Calculated properties

## ScAl2 (space group Fd-3m), freestanding 0.69-nm-thick (100)-oriented thin film, 7 atomic layers, both faces Al-terminated
RPBE on rescaled r2SCAN geometries results
remark: the relaxation wasn't fully converged; functionals differ widely on its moments
Fermi-level DOS per atom: 0.785 states/(eV atom)

## amorphous In-Ga-Zn oxide (In:Ga:Zn = 2:1:1), O atom (bonded to 2 In and 1 Ga; to 2 In, 1 Ga and 1 Zn without the defect; 2.45 Å from the defect) at an O vacancy (charge +2; the missing O was bonded to 1 In, 2 Ga and 1 Zn; nearest metals Ga at 2.1 Å, Ga at 2.3 Å, In at 2.7 Å, Ga at 3.0 Å and Zn at 3.0 Å)
LAK on r2SCAN geometries results
remark: such values missed their lab check; a learned potential made the glass; includes a lasting rearrangement of the glass
electric quadrupole coupling constant C_Q of the O-17 nucleus: 4.85 MHz

## Rh deposition on a Rh(100) substrate by thermal ALD with sequential exposures to Rh(C5H5)(1,3-C4H6) and H2O, doses: 10 Pa for 2 s then 100 Pa for 10 s, with 5 s purges
a mean-field microkinetic model on optB88-vdW//rev-vdW-DF2 (worse than guessing on published processes) results
remark: this model missed its lab check; the precursor already loosens a ligand as it lands; the model has no sink for the precursor's carbon, so any that stays limits growth; saturation is unsure, as dense layers rebuild the surface
ALD window lower temperature limit, 50–400 °C scan: 225 °C

## α-cristobalite SiO2(101) with 4.9 F per nm², then modified (added HF: 0.6 per nm²), recoil ejection of SiF(OH) from the surface, kick along the outward normal to the group SiF(OH) as a whole, which has 2 Si-O bonds to the surface and whose Si lies 1.47 Å below the highest atom, 1.63 nm² cell at 0 K
r2SCAN results
mean length of its Si-O bonds to the surface before the kick: 1.61 Å
intragroup Si-O bond length before the kick: 1.61 Å
intragroup Si-F bond length before the kick: 1.59 Å
intragroup O-H bond length before the kick: 0.96 Å
net charge of the group from Bader analysis before the impulse: 1.63 e
QTAIM charge of the kicked Si atom prior to the kick: 3.24 e

## the gas-phase protolysis SiBr4 + HN(CH3)2 → SiBr3N(CH3)2 + HBr
r2SCAN-D4//ωB97X-D3(BJ) results
enthalpy change of the reaction at 298 K: 4.8 kJ/mol

## 6-cation-layer rutile (P42/mnm) GeO2(110) slab in vacuum, 2×1 cell, bare, doped with 2 N for O and 1 O vacancy per 36 Å² cell, dopants in the second cation layer
r2SCAN on r2SCAN+rVV10 geometries results
remark: the same calculation in r2SCAN+rVV10 missed its lab check
dopant E_seg vs. mid-film position (favorable if negative): -0.257 eV per N

## β-Si3N4(0001) with 6.0 NH2 and 6.0 NH per nm², etch step (*N)2(*NH)Si(NH2) + HCl(g) → (*N)2(*NH)SiCl + NH3(g) (HCl replacing NH2), 1.50 nm² cell
transition-state theory on rev-vdW-DF2//r2SCAN+rVV10 results
remark: r2SCAN+rVV10 missed its lab check on barriers; a higher saddle may lie on the way; the saddle covers only a later part of the step
log10 of the rate of passing over the activation barrier in s⁻¹ per available site, gas reactant at 1 Torr, 250 °C: -7.0
log10 of the rate of passing over the activation barrier in s⁻¹ per available site, gas reactant at 1 Torr, 600 °C: -3.1
common logarithm of the elementary-step rate constant in s⁻¹ at 25 °C, referenced to the adsorbed state: -17.5
common logarithm of the elementary-step rate constant in s⁻¹ at 250 °C, referenced to the adsorbed state: -4.3
common logarithm of the elementary-step rate constant in s⁻¹ at 600 °C, referenced to the adsorbed state: 2.7

## bulk ScF3 (space group Pm-3m), etch reaction ScF3(s) + 3 CH3SH(g) → Sc(SCH3)3(g) + 3 HF(g)
HSE06-D3(BJ)//r2SCAN+rVV10 results
remark: only r2SCAN+rVV10 has a lab check's verdict
ΔE_rxn per atom removed (overall reaction): 6.29 eV